Calculated properties

The (11-20) surface of hexagonal palladium monotelluride (slab thickness = 8.3 Å) was studied in r2SCAN+rVV10, where its DOS near EF (about ±0.2 eV) equals 0.503 states/eV per atom.